PBEsol gives the (010) surface of InGa3AsPSb2 (space group Cm) (4.2 Å film) a surface energy of 0.46 J/m2.
LDA (VWN) gives the (001) surface of rock-salt AlAs (space group Fm-3m) (13.1 Å film) (remark: doubtful: it includes the strain energy of another functional's geometry) a surface energy of 0.61 J/m2.
PET-OMAD-S (machine-learned potential) gives the (001) surface of rock-salt YSe (space group Fm-3m) (14.2 Å film) a surface energy of 0.49 J/m2.
PET-OMat-S (machine-learned potential) predicts that orthorhombic CoNiGeSi(010) surface (space group #31) (5.3 Å thick) has a surface energy of 1.80 J/m2.
TPSS predicts that the (11-20) surface of Zn2SSe (space group R3m) (3.9 Å film) (remark: doubtful: it includes the strain energy of another functional's geometry) has a surface energy of 0.25 J/m2.
PBEsol gives B1 LiCl(110) surface (12.6 Å thick) a surface energy of 0.38 J/m2.
revPBE predicts that tetragonal LaFeSi(100) surface (space group #129) (16.2 Å thick) (remark: doubtful: it includes the strain energy of another functional's geometry) has a surface energy of 1.26 J/m2.
PET-OMAD-S (machine-learned potential) gives the (11-20) surface of In2Al3P2As3 (space group R3m) (8.1 Å film) a surface energy of 0.69 J/m2.
PBE predicts that monoclinic CdBiS$_2$Br(100) surface (space group #12) (13.2 Å thick) has a surface energy of 0.29 J/m2.
PBE gives orthorhombic BiVN$_2$F$_2$(010) surface (space group #65) (11.3 Å thick) a surface energy of 0.17 J/m2.
PET-OMat-S (machine-learned potential) predicts that L12 ScPd$_3$(111) surface (9.1 Å thick) has a surface energy of 1.36 J/m2.
PBEsol predicts that hexagonal HfZr$_3$(0001) surface (space group #194) (5.1 Å thick) has a surface energy of 1.71 J/m2.
PET-OMAD-S (machine-learned potential) predicts that the (100) surface of Ru3Rh4 (space group C2/m) (8.9 Å film) has a surface energy of 2.81 J/m2.
r2SCAN predicts that tetragonal NbWO$_4$(100) surface (space group #113) (4.9 Å thick) (remark: doubtful: it includes the strain energy of another functional's geometry) has a surface energy of 1.61 J/m2.
PBEsol predicts that the (10-11) surface of HfFe6Ge6 (space group P6/mmm) (3.8 Å film) (remark: not the ground state) has a surface energy of 1.65 J/m2.
PBE gives orthorhombic TiMo$_2$Si$_6$(001) surface (space group #21) (12.9 Å thick) (remark: doubtful: it includes the strain energy of another functional's geometry) a surface energy of 2.12 J/m2.
PBE gives cubic Cu(311) surface (space group #225) (4.3 Å thick) (remark: doubtful: it includes the strain energy of another functional's geometry) a surface energy of 1.80 J/m2. Experimentally, Cu (Fm-3m) has a mean surface energy of 1.67 J/m².
vdW-DF predicts that cubic Ru$_2$P(111) surface (space group #225) (15.8 Å thick) (remark: doubtful: it includes the strain energy of another functional's geometry) has a surface energy of 1.61 J/m2.
PBE+D3(BJ) predicts that hexagonal MgZnSe$_2$(10$\bar{1}$0) surface (space group #186) (7.2 Å thick) (remark: doubtful: it includes the strain energy of another functional's geometry) has a surface energy of 0.61 J/m2.
BLYP predicts that rock-salt TiN(110) surface (space group #225) (6.0 Å thick) (remark: doubtful: it includes the strain energy of another functional's geometry) has a surface energy of 2.28 J/m2.
SevenNet-0 (machine-learned potential) gives hexagonal La$_2$O$_3$(0001) surface (12.1 Å thick) a surface energy of 0.67 J/m2.
r2SCAN+SOC gives hexagonal WN(10$\bar{1}$0) surface (space group #186) (7.5 Å thick) (remark: doubtful: it includes the strain energy of another functional's geometry) a surface energy of 1.43 J/m2.
r2SCAN gives the (110) surface of TiRuO4 (space group I41md) (4.6 Å film) (remark: doubtful: it includes the strain energy of another functional's geometry) a surface energy of 1.43 J/m2.
PBEsol predicts that trigonal Sn$_3$SSe$_2$(10$\bar{1}$0) surface (space group #164) (10.8 Å thick) has a surface energy of 0.39 J/m2.
MACE-MPA-0 (machine-learned potential) gives the (11-20) surface of NiPt (space group P-6m2) (5.4 Å film) a surface energy of 1.86 J/m2.
LDA predicts that monoclinic TlAlPAs(010) surface (space group #6) (10.4 Å thick) (remark: doubtful: it includes the strain energy of another functional's geometry) has a surface energy of 0.61 J/m2.
PBEsol gives monoclinic Nb$_2$AsP(010) surface (space group #7) (4.8 Å thick) (remark: doubtful: it includes the strain energy of another functional's geometry) a surface energy of 1.96 J/m2.
PBE gives L11 PtPd(11$\bar{2}$0) surface (space group #166) (9.8 Å thick) a surface energy of 1.76 J/m2.
r2SCAN predicts that gamma-AlH$_3$(010) surface (3.7 Å thick) (remark: doubtful: it includes the strain energy of another functional's geometry) has a surface energy of 0.54 J/m2.
PBE predicts that L12 Cu$_3$Au(111) surface (space group #221) (6.6 Å thick) has a surface energy of 1.11 J/m2.
PET-OMat-S (machine-learned potential) gives hexagonal FeBC(10$\bar{1}$0) surface (space group #186) (4.7 Å thick) (remark: doubtful: the cells may differ in a second way, such as a distortion that only some of them made, so their differences needn't come from the stated change) a surface energy of 1.62 J/m2.
PET-OMat-S+D3(BJ) (machine-learned potential) predicts that monoclinic MgZnO$_2$(010) surface (space group #8) (8.1 Å thick) has a surface energy of 1.46 J/m2.